First-principles data

Q: What does PET-OMat-S+D3(BJ) (machine-learned potential) give for BaO$_{6}$PbTi$_{2}$ (space group R3m) (remark: doubtful: the cell and its end members may not have kept one structure)?
A: The excess enthalpy over a mechanical mixture of R3m BaTiO$_{3}$ and R3m PbTiO$_{3}$ is 0.808 meV per atom.